Simulation summary

r2SCAN+rVV10 run on UH12C8O6 [P-1], (001) surface, ending in half a plane of U over O finished: Δz of surface U (positive away from the slab center) = -0.29 angstrom
r2SCAN with HSE06 band edges run on Li2CdSiS4 [Pmn21], Li on Cd's site, in the growth that favours it most finished: defect formation energy ΔHD,q (q = +1, EF = EV) = 0.84 eV, defect formation energy ΔHD,q (q = 0, EF = EV) = 0.93 eV, defect formation energy ΔHD,q (q = -1, EF = EV) = 1.82 eV